At the WC level, the (110) facet of tetragonal ZrTiPdIn intermetallic in P4mm, #99 (slab thickness = 12.8 Å) shows a density of states within about 0.2 eV of the Fermi level of 1.025 states/eV per atom.
According to DFT-LDA, a film with its surfaces parallel to the (001) planes of BaRhIn2 intermetallic (≈8-Å-thick layer) has a density of states within about 0.2 eV of the Fermi level of 0.535 states/eV per atom.
At the MS-PBEl level, YScAs in P4/nmm shows a density of states within about 0.2 eV of the Fermi level of 0.733 states/eV per atom.
At the HISS level, the (001) tetragonal strontium aluminum oxide Sr2AlO4 surface in I4/mmm, #139 (slab thickness = 6.2 Å) shows a density of states within about 0.2 eV of the Fermi level of 0.721 states/eV per atom.